WMoAl2 [Pmmm]; DFT (PBEsol) (remark: without LO-TO splitting); maximum zone-center phonon frequency (no LO-TO splitting): 384 1/cm
Cs2K2Mg4SbP3 [I4mm, No. 107]; DFT (PBEsol); total (electronic + ionic) dielectric constant: 12.5
InAlSb2 [P3m1, No. 156], -2.25% (0001) biaxial strain; r2SCAN meta-GGA; a: 4.386 angstrom; c lattice constant: 7.484 angstrom; calculated density: 5.133 g/cm³; average nearest-neighbour interatomic distance: 2.697 angstrom; shortest Sb–X distance (X in the first shell): 2.672 angstrom; maximum first-shell bond length around antimony: 2.827 angstrom
MgSc2SnN4 [I-42m, No. 121]; N12; direction-averaged optical dielectric constant: 6.175; direction-averaged n(0): 2.485; optical anisotropy Δn (ne − no): 0.008
TaMo2Ga [P4/mmm, No. 123]; DFT (PBEsol); formation energy: -0.08 eV per atom
Pt2AgAu [P2/m]; r2SCAN meta-GGA; calculated density: 17.87 g/cm³; average nearest-neighbour interatomic distance: 2.804 angstrom; a: 4.867 angstrom; unit cell dimension b: 2.804 angstrom; c lattice constant: 5.009 angstrom; lattice parameter β (conventional cell): 109.1 deg
Be2SnSiAs4 [I-4], -0.8% biaxial strain in the (110) plane; HSE06 hybrid DFT; a: 5.453 angstrom; c lattice constant: 10.87 angstrom; calculated density: 4.774 g/cm³; average nearest-neighbour interatomic distance: 2.300 angstrom; shortest Si–X distance (X in the first shell): 2.368 angstrom; maximum first-shell bond length around silicon: 2.376 angstrom
Sc2NbSi2 [P4/mbm]; r2SCAN meta-GGA; density of states within about 0.2 eV of the Fermi energy: 0.719 states/eV per atom
Zn2TeS [Pmc21, No. 26]; r2SCANh; theoretical band gap: 2.22 eV; vs expt.: ZnS0.5Te0.5 (alloy): band gap 2.36 eV
CsKAgSb [P21/m, No. 11], -3.6% biaxial strain in (001), no Poisson relaxation; DFT (PBEsol); energy relative to the unstrained structure: 12.29 meV/atom; ⟨σ∥⟩ (tension positive): -1.655 GPa
HfV2C2 [Immm]; r2SCAN+SOC; average volume per atom: 12.0 Å³ per atom
WTe2 [R3m, No. 160]; rVV10; average volume per atom: 26.8 Å³ per atom
Re4S4Te3Se [R3m], +1% biaxial strain in the (0001) plane, other dimensions held; rev-vdW-DF2; density of states within about 0.4 eV of the Fermi energy: 0.113 states/eV per atom; energy relative to the unstrained structure: 2.634 meV/atom; ⟨σ∥⟩ (tension positive): 1.937 GPa
In4GaP2Sb3 [R3m, No. 160], -1% (0001) biaxial strain; SevenNet-l3i5+D3(BJ) (machine-learned potential); average volume per atom: 29.4 Å³ per atom
Ga4As2BiP [I-4]; r2SCAN meta-GGA; formation energy: -0.31 eV per atom
Ga2AlInAs3Sb [Cm, No. 8]; r2SCAN meta-GGA; electron effective mass m*: 0.05 mₑ